Calculated properties

Task: estimate the harmonic transition-state theory on r2SCAN+rVV10//rev-vdW-DF2 result for the dissociation of adsorbed CH₃CH(CH₃)OH into adsorbed CH₃CH(CH₂)OH and H on Cl-precovered Ru(0001) (5.9 Cl atoms per nm²) (slab cell with a surface area of 1.02 nm²) (remark: the same calculation in rev-vdW-DF2 missed its lab check on clean surfaces' barriers; may be too fast, as any rise to the separated fragments isn't counted).
Answer: lg(k_fwd/s⁻¹) at 200 °C 5.4, lg(k_fwd/s⁻¹) at 300 °C 6.5 and lg(k_fwd/s⁻¹) at 400 °C 7.3

Task: estimate the HISS result for Zn on Si's site near the interface of amorphous SiO2 on amorphous InGaZnO4 (1.0 Å into the amorphous SiO2 from interface 1, at a site bonded to 4 O) (remark: one site in one model; shallow levels aren't counted; includes a wider rearrangement of the stack).
Answer: most stable defect charge state with the Fermi energy at the amorphous InGaZnO₄ valence-band edge 2 e and charge state of lowest formation energy at the conduction band minimum of amorphous InGaZnO₄ -2 e

Q: What does PBEsol on rescaled r2SCAN geometries give for a freestanding nanowire (growth direction [0001], diameter 0.79 nm) of ditantalum nitride in P3̄m1 (18 atoms per unit cell, composition Ta₁₂N₆) (remark: this method missed its lab check on elements' work functions)?
A: The workfunction ϕ is 3.84 eV.

Q: What does HSE06 on r2SCAN+rVV10 geometries give for 16-formula-unit wurtzite ZnO supercell with 1 Be_Zn (at equilibrium lattice parameters) (remark: not checked against measurements; the wurtzite cell's phonons weren't tested)?
A: The E − E_RS is -308.8 meV per formula unit.

Task: estimate the ωB97M-V//ωB97X-D3(BJ) result for the homogeneous gas-phase silylation step NbBr₅ + SiHCl₃ → Nb(SiCl₃)Br₄ + HBr (remark: not checked against measurements).
Answer: singlet TS enthalpy relative to isolated reactants (T = 298 K) 120.9 kJ mol⁻¹

Q: What does HSE06-D3(BJ)//r2SCAN+rVV10 give for the etch step *NH2 + *NH → *N + NH3(g) (NH3 forming from NH2 and a neighbouring NH; once the site has reacted with 3 HBr) on unpassivated GaN(101̄0) surface (A_cell = 0.99 nm²) (remark: not checked against measurements; the initial surface may have a lower form)?
A: The ΔE for the reaction giving separated products is 4.08 eV and the ΔE_r with products still adsorbed is 2.73 eV.

Task: estimate the HSE06 ΔSCF on r2SCAN geometries result for indium replacing gallium adjacent to a native gallium interstitial in monoclinic gallium oxide (charge +3, on the Ga site with 4 O at 1.84 to 1.87 Å and the Ga site with 6 O at 1.94 to 2.07 Å, atom: In with 6 O at 2.08 to 2.22 Å, part of the defect) (remark: such values missed their lab check, which had only other elements).
Answer: In 3d XPS chemical shift vs. In on the Ga site (q = 0) 1.19 eV

Q: What does DFT-r2SCAN give for an In atom (neighbours O at 2.09, 2.10, 2.11 and 2.54 Å; nearest metal Ga at 3.17 Å; 1.84 Å from the defect) with the most spin in its sphere at an O vacancy with one H 3.9 Å away (charge 0; as H on metal; the missing O was bonded to 1 In and 2 Ga; the metals nearest to the vacant site are Ga at 1.8 Å, In at 1.8 Å, Ga at 2.3 Å, In at 3.3 Å and Ga at 3.5 Å) in amorphous oxide of In and Ga in the atomic ratio 1:5 (remark: a learned potential made the glass; this form is never the stable one in HSE06)?
A: The atomic s spin population ρ_s in the PAW sphere is 0.091 electrons, the p-orbital spin population in the atom's PAW sphere is 0.069 electrons and the spin-up minus spin-down d occupation in the atom's PAW sphere is 0.005 electrons.